Simulation summary

Crystal & System & Functional & Remark & Result \\
\hline
Al(N(CH3)2)(acac) adsorbed on Al/Ni-terminated NiAl(110) & acac: acetylacetonate & rev-vdW-DF2 & - & adsorbate Al–N bond length 1.93 Å; adsorbate C–N bond length 1.48 Å \\
adsorbed Al(iPr-MeAMD)(C2H5)2 on CoAl(110) with both Al and Co in the top layer & iPr-amd: N,N'-diisopropylacetamidinate & rev-vdW-DF2 & some starts fell apart, so it may be short-lived & adsorbate Al–N bond length 2.21 Å; longest intra-adsorbate C-N bond length 1.51 Å \\